Simulation summary

The 193Ir Mössbauer spectrum of Ta2MoIr (P4/mmm) was studied in DFT-r2SCAN, where its Ir quadrupole splitting equals 2.84 mm/s, its principal EFG component V$_{zz}$ at the Ir site equals 18.4 ×10²¹ V/m² and its (V$_{xx}$ − V$_{yy}$)/V$_{zz}$ at the Ir site equals 0.00.
Electron transport in tetragonal BaMg$_{2}$Sn$_{2}$ (P4/nmm, no. 129) was studied in HSE06+SOC, where its thermopower at 900 K for a doping level of 1e+18 cm⁻³ equals -2 uV/K, its thermopower at 900 K for a doping level of 1e+19 cm⁻³ equals -2 uV/K, its thermopower at 900 K for a doping level of 1e+20 cm⁻³ equals -1 uV/K and its thermopower at 900 K for a doping level of 1e+21 cm⁻³ equals -1 uV/K.
Within r2SCAN+SOC, triclinic Cr(O$_{2}$)F$_{4}$ (P$\bar{1}$, no. 2) is found to have an orbital magnetic moment of chromium with spins along [0.16 −0.57 1] of -0.054 μB.
tetragonal Zr$_{2}$FeCoIr$_{2}$Al$_{2}$ (P$\bar{4}$m2, no. 115) was studied in r2SCAN+SOC, where its Co orbital moment for magnetization along the c axis equals 0.033 μB and its Co orbital moment for magnetization along the a axis equals 0.030 μB.
Within r2SCAN+SOC, NiPdPt4 (P4/mmm) is found to have a MAE per unit volume of -2.28 MJ/m³ and an E$_{MCA}$ of -1.2 meV per magnetic atom.
rhombohedral Fe$_{2}$Bi$_{3}$ (R$\bar{3}$c, no. 167) was studied in r2SCAN+SOC, where its MAE per unit volume equals 4.37 MJ/m³ and its E$_{MCA}$ equals 1.6 meV per magnetic atom.
tetragonal Mg$_{2}$Rh$_{5}$GeB$_{2}$ (P4/mbm, no. 127) was studied in DFT-r2SCAN, where its lowest of the three principal unscreened plasma energies equals 2.54 eV, its ħω of the lowest plasmon equals 18.11 eV and its hyperbolic bandwidth equals 0.00 eV.
Within r2SCAN+SOC, tetragonal Ru$_{2}$VGe (P4/mmm, no. 123) is found to have a MAE per unit volume of -0.56 MJ/m³ and an E$_{MCA}$ of -0.19 meV per magnetic atom.
Within r2SCAN+rVV10 with HSE06 band edges, the 2D heterostructure BiITe/WSeS is found to have a conduction band offset E$_{c}$(BiITe) − E$_{c}$(WSeS) of -0.762 eV.
monoclinic Ca$_{7}$NbSi$_{2}$N$_{9}$ (P2$_{1}$/m, no. 11) was studied in DFT-r2SCAN, where its hole-polaron mass m$_{pol}$ equals 3.2 m₀.
Within r2SCAN+SOC, orthorhombic V$_{12}$GaSn$_{3}$ (Pmmm, no. 47) is found to have a MAE per unit volume of 0.043 MJ/m³ and an E$_{MCA}$ of 0.0054 meV per magnetic atom.
Within r2SCAN+SOC, monoclinic Y$_{2}$Mn$_{2}$GeSiC (Cm, no. 8) is found to have a MAE per unit volume of 0.11 MJ/m³ and an E$_{MCA}$ of 0.042 meV per magnetic atom.